harmonic transition-state theory on optB88-vdW//rev-vdW-DF2 predicts that the decomposition of adsorbed SiH2I2 to adsorbed SiH2I and adsorbed I on silicon-terminated TaSi2(10-12) with 11.8 preadsorbed silicon atoms per square nanometer (1.53 nm² cell) (remark: the same calculation in rev-vdW-DF2 missed its lab check on clean surfaces' barriers) has a log10 of the rate constant of the forward reaction in s⁻¹ at 200 °C of 8.3, a log10 of the rate constant of the forward reaction in s⁻¹ at 300 °C of 9.0, a log10 of the rate constant of the forward reaction in s⁻¹ at 400 °C of 9.5, a 300 °C reverse rate constant per site at unit coverages, log10(k/s⁻¹) of -1.1 and a log10 of the reaction probability per gas-surface collision at 300 °C of -1.1.
harmonic transition-state theory on rev-vdW-DF2 gives Mo(CH2CHCHCH2)3* → Mo(CH2CHCHCH2)2(CH2CHCCH2)* + H* on Mo(110) precovered with 9.1 CO/nm² (1.75 nm² cell) (remark: this method missed its lab check on clean surfaces' barriers; the program warned about an electronic state; includes a transfer of charge that depends on the cell, and is probably overstated; may be too fast, as any rise to the separated fragments isn't counted) a log10 of the rate constant of the forward reaction in s⁻¹ at 200 °C of 2.6, a log10 of the rate constant of the forward reaction in s⁻¹ at 300 °C of 4.1 and a log10 of the rate constant of the forward reaction in s⁻¹ at 400 °C of 5.2.
harmonic transition-state theory on RPBE//rev-vdW-DF2 predicts that CH3OH(ads) → CH3(ads) + OH(ads) on Rh(211) at an acac precoverage of 1.7 nm⁻² (1.78 nm² cell, acac: acetylacetonate) has a log10 of the rate constant of the forward reaction in s⁻¹ at 200 °C of -5.1, a log10 of the rate constant of the forward reaction in s⁻¹ at 300 °C of -1.9, a log10 of the rate constant of the forward reaction in s⁻¹ at 400 °C of 0.3, a 300 °C reverse rate constant per site at unit coverages, log10(k/s⁻¹) of -7.3 and a log10 of the reactive sticking coefficient at 300 °C, neglecting site blocking by the layer of -15.9.
harmonic transition-state theory on RPBE//rev-vdW-DF2 predicts that the reaction Ru(acac)2(CO)2* → Ru(acac)2(CO)* + CO* on Ru(0001) precovered with 3.8 NH per nm² (1.59 nm² cell, acac: acetylacetonate) (remark: may be too fast, as any rise to the separated fragments isn't counted; the reactant is unbound in this method, so this means little) has a log10 of the rate constant of the forward reaction in s⁻¹ at 200 °C of 11.6, a log10 of the rate constant of the forward reaction in s⁻¹ at 300 °C of 11.9 and a log10 of the rate constant of the forward reaction in s⁻¹ at 400 °C of 12.1.
harmonic transition-state theory on rev-vdW-DF2 gives SiH2I2* dissociation to SiH2I* + I* on the (111) face of Si-terminated CoSi2 carrying 1.8 PF3 per nm² (1.12 nm² cell) (remark: this method missed its lab check on clean surfaces' barriers) a log10 of the rate constant of the forward reaction in s⁻¹ at 200 °C of 6.6, a log10 of the rate constant of the forward reaction in s⁻¹ at 300 °C of 7.6, a log10 of the rate constant of the forward reaction in s⁻¹ at 400 °C of 8.3 and a 300 °C reverse rate constant per site at unit coverages, log10(k/s⁻¹) of -1.9.
harmonic transition-state theory on optB88-vdW//rev-vdW-DF2 predicts that H loss from cyclo[CH2CH2CH2CH2CH2CH]* to the surface, giving cyclo[CH2CH2CH2CH2CHCH]* + H*, on Ir(100) (remark: the same calculation in rev-vdW-DF2 missed its lab check on barriers) has a log10 of the rate constant of the forward reaction in s⁻¹ at 200 °C of 9.0, a log10 of the rate constant of the forward reaction in s⁻¹ at 300 °C of 9.7, a log10 of the rate constant of the forward reaction in s⁻¹ at 400 °C of 10.2 and a 300 °C reverse rate constant per site at unit coverages, log10(k/s⁻¹) of 4.6.
harmonic transition-state theory on r2SCAN+rVV10//rev-vdW-DF2 gives loss of one H atom from adsorbed AlH3Cl to the surface, forming AlH2Cl* and H*, on Al-terminated NiAl(100) (remark: the same calculation in rev-vdW-DF2 missed its lab check on barriers) a log10 of the rate constant of the forward reaction in s⁻¹ at 200 °C of 8.7, a log10 of the rate constant of the forward reaction in s⁻¹ at 300 °C of 9.4, a log10 of the rate constant of the forward reaction in s⁻¹ at 400 °C of 9.9 and a 300 °C reverse rate constant per site at unit coverages, log10(k/s⁻¹) of 9.1.
harmonic transition-state theory on RPBE//rev-vdW-DF2 gives the reaction PF* → F* + P* on Mo/Si-terminated tetragonal MoSi2(110) (remark: the saddle is mainly another motion than the bond's breaking) a log10 of the rate constant of the forward reaction in s⁻¹ at 200 °C of 10.5, a log10 of the rate constant of the forward reaction in s⁻¹ at 300 °C of 10.8, a log10 of the rate constant of the forward reaction in s⁻¹ at 400 °C of 11.0 and a 300 °C reverse rate constant per site at unit coverages, log10(k/s⁻¹) of -0.3.